Computed values

A self-supporting film (orientation (010), thickness 1.24 nm) of TiSi2 (space group No. 70) (18-atomic-layer slab, a shortest and c longest, Si termination on both sides, each cut 0.72 Å above the next Ti plane, ordered N overlayer adsorbed on the top side at a coverage of 4.9 atoms nm⁻²) was studied in r²SCAN (remark: not checked against measurements; partly reconstructed from the ideal cut), where its surface binding energy per adsorbed N atom with respect to ½ N2 (negative if favourable, not ZPE-corrected) equals -0.55 eV.